Simulation summary

Q: What does SevenNet-0+D3(BJ) (machine-learned potential) give for La2YNbO7 (Ama2) (remark: doubtful: the cell and its end members may not have kept one structure)?
A: The energy of mixing from La3NbO7 and Y3NbO7 in the Cmcm structure is -11.83 meV/atom.